MgZnO2 (Pmc21) with Nb on 12.5% of the Mg sites (2.6×10²¹ cm⁻³), ordered alloy, periodic array of neutral dopants, at the undoped r2SCAN lattice
functional: DFT-r2SCAN
remark: not checked against measurements
SOC-induced change in EF − E_CBM (undoped host, rigid-band approximation, same electron concentration): -0.001 eV

gas-phase oxidative addition Ir(hfac)(CO)2 + SiH2Cl2 → Ir(SiH2Cl)(hfac)Cl(CO)2, hfac: hexafluoroacetylacetonate
functional: transition-state theory with Eckart tunneling on PW6B95-D3(BJ)//ωB97X-D3(BJ)
remark: the same calculation in ωB97M-V missed its lab check on rates; may be far slower at low pressure
log10 of the high-pressure-limit rate constant (cm³ molecule⁻¹ s⁻¹) at 100 °C: -27.8
log10 of the high-pressure-limit rate constant (cm³ molecule⁻¹ s⁻¹) at 200 °C: -25.1
log10 of the high-pressure-limit rate constant (cm³ molecule⁻¹ s⁻¹) at 300 °C: -23.4
log10 of the high-pressure-limit rate constant (cm³ molecule⁻¹ s⁻¹) at 400 °C: -22.2

one P atom on free-standing monolayer h-BN, four-atom hole around one N (that N and its three neighbours removed)
functional: rev-vdW-DF2 on r2SCAN+rVV10 geometries
remark: barely checked against measurements; bonds of the sheet break open
energy relative to an adatom on the pristine sheet, at its deepest site: -7.35 eV

α-cristobalite SiO2(101) with 4.9 NH2 per 100 Å², etch step (*O)3Si(NH2) + HF(g) + HF(g) → (*O)3SiF + HF(g) + NH3(g) (HF replacing NH2, with a second HF as the proton's relay), 1.63 nm² surface cell
functional: HSE06-D3(BJ)//r2SCAN+rVV10 with a ωB97M-V cluster correction
remark: not checked against measurements; the surface is metastable, as it has a lower form
total binding energy of the two coadsorbed reactants relative to the free molecules and surface (negative if bound): -1.33 eV
energy of the separated products relative to the separated reactants: -0.65 eV
final-state energy relative to the separated reactants (products still adsorbed): -1.43 eV
energy change on desorption of both gaseous product molecules: 0.79 eV

the second intermediate in the aqueous cleavage of the Zr-O bond of Zr(OH)3-OZr(OH)3 (a cluster model of ZrO2) by H3PO4, no further explicit waters, etchant at 1 mol/L, a path on which the metal first binds the new group; at this point: with the bond whole and a new group other than water on the metal
functional: ωB97M-V/SMD//B3LYP-D4
Wiberg bond order between the central Zr and the leaving O: 0.85
q_IAO(central Zr): 1.79 e
IAO-derived partial atomic charge on the O being displaced: -0.82 e

clean TiC(100) surface, ordered monolayer of the phosphonic acid C6H7O3P (R-PO(OH)2 → RPO3H* + ½ H2, R = phenyl), 4.29 molecules per square nanometre, with 2 in the computational cell
functional: BEEF-vdW on rev-vdW-DF2 geometries
remark: not checked against measurements
SAM formation energy per molecule vs the unfunctionalized surface and gas-phase precursor (negative if exothermic): -1.47 eV
φ (uncoated substrate): 4.65 eV

bare hexagonal La2O3(0001), Hf atom (bonded to 4 N, and to O of the surface) of intact adsorbed Hf(NMe2)4, coverage 0.83 per nm²
functional: PBEsol ΔSCF on r2SCAN+rVV10 geometries
remark: not checked against measurements; a little less sure, as it converged slowly; less sure for a transition metal in a compound
Hf 4f7/2 BE shift vs. Hf coordinated by 4 N in a free TDMAH molecule: -0.32 eV

monoclinic HfO2 in P21/c, Sr on Hf's site next to a vacancy of O, charge -1, spin 1/2, on the O site with 3 Hf at a mean 2.08 Å, about C1 symmetry, nucleus: O with 4 Hf at 2.15 to 2.29 Å, 2.15 Å from the atom with the most spin
functional: DFT-HSE06
isotropic ¹⁷O hyperfine constant A_iso: -23.9 MHz
¹⁷O anisotropic hfi parameter (A∥ − a)/2: -2.25 MHz
electric quadrupole interaction constant eQV_zz/h of O-17: -0.99 MHz
quadrupole asymmetry parameter: 0.44
integrated spin magnetization in the atom's Voronoi volume: 0.018 electrons
PAW-sphere s spin population of the atom: 0.003 electrons

sapphire (aluminum(III) oxide), N_O-Mg_Al pair, charge +2, atom: N with 2 O at 1.49 to 1.50 Å, 2 Al at 2.09 to 2.20 Å and 1 Mg at 2.13 Å, part of the defect
functional: r2SCAN ΔSCF
remark: such values missed their lab check
N 1s BE shift referenced to the nitrogen-on-oxygen defect with charge -1: 8.25 eV
initial-state contribution to the N 1s core-level shift relative to substitutional N on the O site in charge state -1: 8.44 eV
final-state component of the N 1s CLS (vs. N_O with q = -1): -0.19 eV

amorphous Ga-Zn oxide (Ga:Zn = 1:1), O atom (bonded to 1 Ga and 3 Zn; 3.87 Å from the defect) at an O vacancy holding one H (charge +1; as H on metal; the missing O was bonded to 2 Ga and 1 Zn; nearest metals Ga at 1.5 Å, Ga at 2.1 Å, Zn at 2.3 Å, Ga at 3.3 Å and Ga at 3.4 Å)
functional: LAK on r2SCAN geometries
remark: such values missed their lab check; a learned potential made the glass; the sign means little, as η is near 1
nuclear quadrupole coupling constant C_Q of ¹⁷O: -2.61 MHz

added Co atom in a-SiCN:H (H content 21 at.%), q = +1, mean over supercells
functional: DFT-r2SCAN
remark: the glass is a bond-switching model; the guest binds to a flaw of the glass in some cells
atoms-in-molecules charge of Co in the pre-migration state: 0.52 e
total magnetic moment in the initial state of migration: 1 μ_B
nearest-neighbor distance of Co in the initial state of migration: 1.89 Å
strain energy of the amorphous host at the initial state of the hop: 1.02 eV

clean GaAs(110), reaction Ga(CH3)3(g) → Ga(CH3)2* + CH3* (dissociative adsorption; Ga(CH3)2 goes to the As atom and CH3 to the Ga atom) at two top atoms that face each other across a trough (bare Ga and bare As), 1.35 nm² cell
functional: ωB97M-V//r2SCAN+rVV10
remark: not checked against measurements
E(product) − E(separated reactants): -1.10 eV

the reaction Rh(C2H4)2(acac)* → Rh(CH3C(O)CHC(CH2)O)(C2H4)2* + H* on Rh(211) precovered with 5.6 Al per nm², 1.78 nm² cell, acac: acetylacetonate
functional: RPBE//rev-vdW-DF2
remark: it binds differently on the clean surface
ETS(covered) − ETS(clean), both relative to the gas phase: 0.13 eV

an SnS-type monolayer of PbGeTe2 (Ge and Te above, Pb and Te below), relaxed from a polar start
functional: DFT-r2SCAN
remark: not checked against measurements
effective charge per metal atom averaged over the polar displacement: 5.2 e

polar Pca2₁ Hf0.5Zr0.5O2 containing Pr on 6.25% of cation sites together with compensating O-site vacancies on 1.56% of O sites, fully relaxed (zero stress), one Hf15Zr15Pr2O63 SQS realization, single ferroelectric domain, Voigt axes 1 ∥ long lattice vector and 3 ∥ P counted from fluorite
functional: DFT-HSE06
remark: not checked against measurements
C11: 333 GPa
C22: 380 GPa
C33: 379 GPa
C23: 124 GPa
C13: 99 GPa
C12: 129 GPa

the gas-phase protolysis WHCp2(OH) + H2O → WCp2(OH)2 + H2
functional: PW6B95-D3(BJ)//ωB97X-D3(BJ)
remark: the same calculation in ωB97M-V missed its lab check on transition metals' reaction enthalpies
298 K reaction enthalpy: 1.2 kJ/mol

gas-phase abstraction W((CH3)3CN)2(N(CH3)2)2 + OH → W(CH3C(CH2)(CH3)N)((CH3)3CN)(N(CH3)2)2 + H2O
functional: transition-state theory with Eckart tunneling on r2SCAN-D4//ωB97X-D3(BJ)
remark: not checked against measurements; overstated, as the saddle lies below the reactants
log10 of the high-pressure-limit rate constant (cm³ molecule⁻¹ s⁻¹) at 100 °C: -9.3
log10 of the high-pressure-limit rate constant (cm³ molecule⁻¹ s⁻¹) at 200 °C: -9.7
log10 of the high-pressure-limit rate constant (cm³ molecule⁻¹ s⁻¹) at 300 °C: -10.2
log10 of the high-pressure-limit rate constant (cm³ molecule⁻¹ s⁻¹) at 400 °C: -10.6

an N vacancy near the interface of Si3N4 on GaN(1-100), 0.5 Å into the GaN from interface 2, at a site bonded to 3 Ga + 1 Si
functional: DFT-HSE06
remark: one site in one model; includes a wider rearrangement of the stack; involves a charge at which the stack's own anions bond to each other; not converged with the cell's size; this method missed its lab check; includes rebonding
1D configuration coordinate offset ΔQ, charge states +3/+1: 11.2 amu^½ Å

amorphous In-Ga-Zn oxide (In:Ga:Zn = 3:2:1), O atom (bonded to 2 In and 1 Ga; 2.82 Å from the defect) at interstitial H (charge -1; as H on metal; nearest metals Ga at 1.6 Å, Zn at 1.8 Å, Ga at 2.9 Å, Ga at 3.2 Å and In at 3.4 Å)
functional: HSE06 on r2SCAN geometries
remark: such values missed their lab check; a learned potential made the glass; usually not the lowest form at this charge
nuclear quadrupole coupling constant C_Q of ¹⁷O: 6.03 MHz

reaction of WCl6 gas with 3 SiH4 gas to form solid tungsten, 3 SiCl2(g) and 6 H2(g)
functional: r2SCAN+rVV10//rev-vdW-DF2
remark: this method missed its lab check, putting depositions too far uphill
ΔE_elec of reaction: 1.41 eV
ΔG_rxn (200 °C, each gas at 1 bar): -2.20 eV
ΔG_rxn (300 °C, each gas at 1 bar): -2.88 eV
ΔG_rxn (400 °C, each gas at 1 bar): -3.57 eV

bare TiN(111), ending in Ti, recoil ejection of Ti from the surface, kick along the outward normal to the Ti atom, which has 3 Ti-N bonds to the surface and is outermost, 0.93 nm² cell at 0 K, one trajectory after a recoil of 7.34 eV
functional: r2SCAN molecular dynamics
magnetization integrated over the atomic spheres of the Ti at 9.78 fs: 1.04 μ_B
magnetization integrated over the atomic spheres of the Ti at 21.21 fs: 1.74 μ_B
magnetization integrated over the atomic spheres of the Ti at 34.05 fs: 1.82 μ_B
magnetization integrated over the atomic spheres of the Ti at 45.49 fs: 1.94 μ_B
magnetization integrated over the atomic spheres of the Ti at 60.27 fs: 2.13 μ_B
magnetization integrated over the atomic spheres of the Ti at 73.88 fs: 2.25 μ_B

additional W atom in porous low-k organosilicate (SiCOH) containing two CH3 groups for every three Si, charge state q = 0, lowest-energy site per supercell, averaged over supercells
functional: r2SCAN+rVV10 on r2SCAN geometries
remark: not checked against measurements; the glass is a bond-switching model
E_sol (ref. bulk W): 5.26 eV
solution energy (atomic W reference): -3.09 eV

GaMe3 adsorbed on GaN(10-10), with one OH on each top Ga and one H on each top N, coverage 1.01 per nm², intact
functional: HSE06-D3//r2SCAN+rVV10
remark: not checked against measurements
energy of adsorption, negative when adsorption is favorable: -1.04 eV

amorphous Ta45N30O25, melt-quenched
functional: DFT-PBEsol
remark: a learned potential made the glass
typical distance from each O atom to its closest O neighbor: 2.54 Å
characteristic distance from O to its nearest N neighbour: 2.62 Å
characteristic distance from O to its nearest Ta neighbour: 2.00 Å
typical distance from each N atom to its closest N neighbor: 2.72 Å
characteristic distance from N to its nearest Ta neighbour: 2.03 Å
typical distance from each Ta atom to its closest Ta neighbor: 2.83 Å